DFT results

BaZnOSe [Pm] by DFT (PBE) => calculated min. direct gap 0.977 eV